Computed values

## substrate-free ZrO2 film with a thickness of 3 cation layers, cut parallel to the (111) plane of the polar Pca21 crystal, polarization along c, H2O adsorbed on both sides, 4 per side per 46 Å² surface cell
r²SCAN+rVV10 results
remark: not checked against measurements
bulk energy of the parent phase with respect to monoclinic P21/c bulk: 34.8 meV per cation

## substrate-free HfO2 film with a thickness of 16 cation layers, cut parallel to the (101) plane of the polar Pca21 crystal, polar c axis, bare surfaces, positive and negative faces defined by the polarization before relaxation
r²SCAN+rVV10 results
remark: not checked against measurements
bulk energy of the parent phase with respect to monoclinic P21/c bulk: 44.8 meV per cation

## a free-standing (011) film of 8 cation layers cut from polar orthorhombic (Pca21) Hf0.5Zr0.5O2, polar axis c, Hf and Zr in alternate planes, with 3 NH3 taken up on each face per 37 Å² cell
LDA on r²SCAN+rVV10 geometries results
remark: not checked against measurements
bulk energy of the parent phase with respect to monoclinic P21/c bulk: 43.3 meV per cation